{"compound": "MgZn2Se3", "space_group": "I-4m2", "system": "(100) surface, 6.1 Å film", "method": "HSE", "VBM depth below vacuum [eV]": 6.35}
{"compound": "hexagonal Na₃TeH", "space_group": "P6₃/mmc", "system": "Sb_Te, 1-in-6 replacement", "method": "PBEsol+D3(BJ)", "total spin magnetic moment of the cell [μB]": 1, "largest local magnetic moment (spin contribution) [μB]": 0.540}
{"compound": "Mg2Zn3SSe4", "space_group": "Cm", "system": "(010) surface, 8.1 Å film", "method": "LDA", "VBM depth below vacuum [eV]": 6.18}
{"compound": "trigonal Hf₃Fe₂In₃", "space_group": "P31m", "system": "Sn_In, 1-in-9 replacement", "method": "r²SCAN", "D(E) averaged from about 0.4 eV below to about 0.4 eV above EF [states/eV per atom]": 0.686}